crystal; symmetry; system; theory; remark; result
natisite-type lithium titanium silicate; -; +0.75% biaxial strain in the (001) plane; DFT (PBE); -; "directional harmonic mean hole mass ⟨1/mh*⟩⁻¹ 1.570 mₑ; strain-induced change in total energy 0.728 meV per atom; mean in-plane stress σ∥ (positive = tensile) 1.480 GPa"
Cd2MgS3; P3m1, trigonal; -; DFT (PBEsol); -; directional harmonic mean hole mass ⟨1/mh*⟩⁻¹ 0.395 mₑ
GaO4ScZn; R3m, rhombohedral; -; DFT (PBEsol); doubtful; directional harmonic mean hole mass ⟨1/mh*⟩⁻¹ 1.368 mₑ
ZrSi2O6; C2; -1% uniaxial strain along [100]; RPBE; -; "directional harmonic mean hole mass ⟨1/mh*⟩⁻¹ 4.259 mₑ; strain-induced change in total energy 0.320 meV per atom; uniaxial stress σ (positive in tension) -0.619 GPa"
Sc2Ge2S5; P-3m1; -; DFT-LDA; -; directional harmonic mean hole mass ⟨1/mh*⟩⁻¹ 0.465 mₑ
SrTi2GeO6; P4/mmm; -; r2SCAN meta-GGA; doubtful; directional harmonic mean hole mass ⟨1/mh*⟩⁻¹ 1.295 mₑ
Cu2KSe4V; Ama2, orthorhombic; -1% biaxial strain in the (100) plane; DFT (PBE); -; "directional harmonic mean hole mass ⟨1/mh*⟩⁻¹ 0.912 mₑ; strain-induced change in total energy 0.934 meV per atom; mean in-plane stress σ∥ (positive = tensile) -0.513 GPa"
CaO6SrZr2; Fm-3m, cubic; -; AM05; doubtful; directional harmonic mean hole mass ⟨1/mh*⟩⁻¹ 1.226 mₑ
cubic barium titanate; -; -; GLLB-SC; doubtful; directional harmonic mean hole mass ⟨1/mh*⟩⁻¹ 1.349 mₑ
CaCo2Se4; Fd-3m, cubic; -; TASK; -; directional harmonic mean hole mass ⟨1/mh*⟩⁻¹ 1.943 mₑ
BInN2; P3m1, trigonal; -; r2SCAN meta-GGA; -; directional harmonic mean hole mass ⟨1/mh*⟩⁻¹ 0.428 mₑ
alpha-cesium tin iodide; Pm-3m, cubic; -; SCAN; -; directional harmonic mean hole mass ⟨1/mh*⟩⁻¹ 0.041 mₑ
ZrSiC2; P63mc; -; DFT (PBE); -; directional harmonic mean hole mass ⟨1/mh*⟩⁻¹ 0.755 mₑ
Ca3CdS3Se3Zn2; P31m, trigonal; -; DFT (PBE); doubtful; directional harmonic mean hole mass ⟨1/mh*⟩⁻¹ 0.354 mₑ
BaHfO6Sc2; P4/mmm, tetragonal; -; DFT (PBEsol); doubtful; directional harmonic mean hole mass ⟨1/mh*⟩⁻¹ 0.984 mₑ
Hf3O8Sn; P4/mmm, tetragonal; -; GLLB-SC; -; directional harmonic mean hole mass ⟨1/mh*⟩⁻¹ 0.865 mₑ
Bi4Ti3O12; C2/m; -0.8% biaxial strain in the (001) plane; DFT (PBE); -; "directional harmonic mean hole mass ⟨1/mh*⟩⁻¹ 1.634 mₑ; strain-induced change in total energy 1.097 meV per atom; mean in-plane stress σ∥ (positive = tensile) -1.403 GPa"
GeInO7ScSi; P1, triclinic; +1.2% biaxial strain in the (001) plane; DFT (PBE); doubtful; directional harmonic mean hole mass ⟨1/mh*⟩⁻¹ 2.222 mₑ
AlGaSc2Se6; R3, rhombohedral; -; DFT-LDA; -; directional harmonic mean hole mass ⟨1/mh*⟩⁻¹ 0.322 mₑ
Al4InN6Sc; Cm, monoclinic; -; DFT (PBEsol); doubtful; directional harmonic mean hole mass ⟨1/mh*⟩⁻¹ 1.614 mₑ
Cu5Li3O4; C2, monoclinic; on the lattice of In3Cu5O4; DFT (PBEsol); doubtful: a control may not isolate what it is meant to, or may not be quite as described; directional harmonic mean hole mass ⟨1/mh*⟩⁻¹ 2.369 mₑ
PbCdSeTe; P3m1; -; DFT (PBE); -; directional harmonic mean hole mass ⟨1/mh*⟩⁻¹ 0.547 mₑ
SnS2; -; sheet; PW91; -; directional harmonic mean hole mass ⟨1/mh*⟩⁻¹ 0.475 mₑ
Al2LaS6Y; R32, rhombohedral; -; vdW-DF-cx; -; directional harmonic mean hole mass ⟨1/mh*⟩⁻¹ 0.444 mₑ